Simulation summary

With DD-PBE0 on HSE06 geometries, we obtain for a vacant nitrogen site in wurtzite gallium nitride in P6_3mc (charge 0, spin 1/2, about Cs symmetry, nucleus: Ga with 4 N at 1.94 to 1.96 Å, 6.05 Å from the atom with the most spin, mean of 2 alike) (remark: the isotropic part lacks core polarization) a gallium-69 contact hyperfine constant of 29.1 MHz and an axial hyperfine coupling constant b of ⁶⁹Ga (with A∥ = a + 2b) of 2.21 MHz.